r2SCAN on HSE06 geometries run on monoclinic Ga₂O₃, complex of a Zn-for-Ga substitution and a Fe-for-Ga substitution, net charge -1, electron spin 5/2, host Ga sites with 4 bonds to O averaging 1.84 Å and 6 averaging 2.00 Å, symmetry close to C1 finished: integrated spin density summed over all Fe sites = 4.17 electrons, integrated spin density summed over all Ga sites = 0.04 electrons, integrated spin density summed over all O sites = 0.78 electrons, integrated spin density summed over all Zn sites = 0.01 electrons
rev-vdW-DF2 run on SiH3SiH2 adsorbed on Ir(111) precovered with 7.8 Cl per nm², 1.03 nm² cell (remark: a bond is so stretched that an adsorbate may be little more than its pieces; the search may have missed a lower arrangement of the layer) finished: d_min(Si–Ir), adsorbate Si to surface Ir = 2.33 angstrom, d_min(H–Ir), adsorbate H to surface Ir = 1.63 angstrom, longest Si-H bond length in the adsorbate = 1.50 angstrom, Si-Si bond length of the adsorbed species = 2.89 angstrom
LAK on r2SCAN geometries run on amorphous indium gallium zinc oxide with an atomic ratio of In:Ga:Zn = 3:2:1, O atom (bonded to 3 In and 1 Ga; 3.69 Å from the defect) at interstitial H (charge +1; as a hydroxyl; nearest metals In at 2.4 Å, In at 2.6 Å, Ga at 3.0 Å, In at 3.1 Å and In at 3.3 Å) (remark: such values missed their lab check; a learned potential made the glass) finished: ¹⁷O QCC (C_Q) = 2.27 MHz
ωB97X-D3(BJ) run on formation of RuH(CH₂CHCH₂)₂(CH₃O) from Ru(CH₂CHCH₂)₂ and CH₃OH by gas-phase oxidative addition finished: separation in the product of the oxygen and hydrogen atoms whose bond was cleaved = 2.64 angstrom, Mayer bond order between the formerly bonded O and H atoms in the product = 0.04, Ru–O internuclear separation for the product's new bond = 1.95 angstrom, Mayer bond order between the newly bonded Ru and O atoms in the product = 0.73, Ru–H internuclear separation for the product's new bond = 1.53 angstrom, Mayer bond order between the newly bonded Ru and H atoms in the product = 0.93
r²SCAN run on baddeleyite-type HfO₂, complex of a S-for-O substitution and a Ba-for-Hf substitution, charge 0, on the O site with 3 Hf at 2.04 to 2.14 Å, atom: S with 1 O at 1.68 Å, 5 Hf at 2.42 to 3.24 Å and 1 Ba at 2.74 Å, part of the defect finished: ground-state Bader charge of S = -0.10 e
r²SCAN run on A-type La₂O₃, complex of the O self-interstitial and H in an interstitial position, charge +1, at a 6-fold site of O, C1 symmetry, local vibrational mode: the highest of 4, mainly a stretch of O-H finished: H→D isotope shift of the defect's harmonic vibrational frequency = -953.6 1/cm, ν(H)/ν(D) (harmonic, H → D at the defect) = 1.372, Δω_harm (¹⁶O → ¹⁸O at an O site 0.97 Å from the defect H) = -12.2 1/cm
HSE run on β-Si₃N₄, vanadium-for-Si substitution, charge -1, spin 1, about Cs symmetry, nucleus: Si with 4 N at 1.67 to 1.75 Å, 3.07 Å from the atom with the most spin, mean of 2 alike (remark: the isotropic part lacks core polarization) finished: ²⁹Si isotropic hyperfine coupling constant = -8.71 MHz, b(²⁹Si) (A∥ = a + 2b) = -0.56 MHz
r²SCAN run on Sb₂Te₃, primary Te recoil, tetradymite structure, site with 3 Sb neighbours, 140 atoms, T = 0 K, r2SCAN+rVV10 lattice, knock-on along [-1 0.34 0.66 -0.45] at 100° to the closest bond direction, path passing 1.7 Å from the Te atom 3.5 Å ahead, one run, E_PKA = 17.2 eV (remark: not checked against measurements) finished: maximum potential energy along the trajectory relative to the perfect crystal = 12.56 eV
ωB97M-V/SMD//B3LYP-D4 run on third intermediate in the aqueous cleavage of the Si-O bond of SiF3-OSi(OH)F2 (a cluster model of SiO2) by water (helped by H3PO4), 3 further explicit waters, etchant at 1 mol/L, associative path; at this point: adduct finished: Si-O WBO (bond to leaving group) = 0.33, IAO net charge q(Si) of the central atom = 2.04 e, IAO charge q(O) of the leaving atom = -0.88 e
PBEsol on rescaled r2SCAN geometries run on Pd₂Al₃ (space group #164), free-standing [10-10] nanowire (d = 0.74 nm), 20 atoms per unit cell, composition Al₁₂Pd₈, T = 300 K, transport along the wire axis (remark: not checked against measurements; partly reconstructed from the ideal cut; a lower structure may have been missed; very sensitive to the Fermi level) finished: ballistic-limit conductance (chemical potential shift Δμ = -0.2 eV) = 1.29 G₀, ballistic-limit conductance (chemical potential shift Δμ = -0.1 eV) = 1.19 G₀, ballistic-limit conductance (chemical potential shift Δμ = +0.1 eV) = 3.20 G₀, ballistic-limit conductance (chemical potential shift Δμ = +0.2 eV) = 2.37 G₀
RPBE run on Co (space group #194), one carbon atom captured by a single vacancy, FM state, C 5-fold coordinated to Co finished: ħω_min of the three C normal modes (frozen host) = 41 meV, energy quantum of the second-highest of the three localised carbon vibrations with the host held fixed = 79 meV, highest C vibrational frequency ħω in the rigid-lattice approximation = 81 meV
rev-vdW-DF2 run on H-passivated Si(100)-2×1 surface made up of H–Si–Si–H dimers, band of the rock of CH3 bonded to N (mixed with the antisymmetric N-C stretch of CH3 bonded to N; the 3rd highest in wavenumber of 3 such; 2 modes per cell) at the reacting site after the step Si-H* + Mo(NtBu)2(NMe2)2 → Si-Mo(NtBu)2(NMe2)* + HNMe2, 1.2 nm² surface cell (remark: not checked against measurements; the product may have lower forms) finished: IR intensity per cell with the field normal to the surface = 0.0 km/mol
r²SCAN run on baddeleyite (ZrO₂), complex of a Si-for-Zr substitution and a La-for-Zr substitution, charge -1, C1 symmetry, atom: the defect's Si, with 4 O as neighbours finished: Einstein frequency along the stiffest axis (all other atoms fixed) = 639 1/cm, single-atom vibrational frequency along the axis of intermediate stiffness with all other atoms frozen = 626 1/cm, lowest vibrational wavenumber from the single-atom partial Hessian (all other atoms frozen) = 559 1/cm
HSE run on wurtzite ZnO (space group #186), complex of a Sn-for-Zn substitution and an Ag-for-Zn substitution, ground-state structure at each charge state q (remark: not checked against measurements) finished: change in charged-state formation energy at EF = VBM, q = +2, hydrostatic ΔV/V = -1.5% = 268 meV, change in charged-state formation energy at EF = VBM, q = +2, hydrostatic ΔV/V = +1.5% = -266 meV, formation enthalpy change of the defect in charge state +2 with -2% equibiaxial strain in the (001) plane, Fermi energy at the valence-band edge = 507 meV, formation enthalpy change of the defect in charge state +2 with +2% equibiaxial strain in the (001) plane, Fermi energy at the valence-band edge = -518 meV, formation enthalpy change of the defect in charge state +2 with uniaxial loading along [100] to -1% strain, preferred orientation, Fermi energy at the valence-band edge = 83 meV, formation enthalpy change of the defect in charge state +2 with uniaxial loading along [100] to +1% strain, preferred orientation, Fermi energy at the valence-band edge = -77 meV
rev-vdW-DF2 run on reaction Sc(MeCp)3(g) + 1/3 Si3H8(g) → ScSi(s) + 3 cyclo[C(CH2)CHCHCHCH](g) + 17/6 H2(g) (remark: this method missed its lab check, putting depositions too far uphill) finished: electronic contribution to the reaction energy = 5.33 eV, reaction free energy at 200 °C with each gas at 1 bar = 1.91 eV, reaction free energy at 300 °C with each gas at 1 bar = 1.31 eV, reaction free energy at 400 °C with each gas at 1 bar = 0.71 eV
PBE0-D3(BJ)//ωB97X-D3(BJ) run on post-reactive complex for Ru(CH₃)₂Cl₂ + Al(CH₃)₃ → Ru(CH₃)₃Cl + Al(CH₃)₂Cl (ligand exchange, gas phase), multiplicity = 3 (remark: not checked against measurements) finished: relative enthalpy ΔH at 298 K (isolated reactants taken as zero) = -157.7 kJ mol⁻¹